1. BaHgO₂ (P6₃22): HSE06 calculated min. direct gap 3.89 eV